{"formula": "Mn₃FeAs₂", "sg": "P4mm", "xc": "r²SCAN", "average volume per atom [Å³ per atom]": 15.2}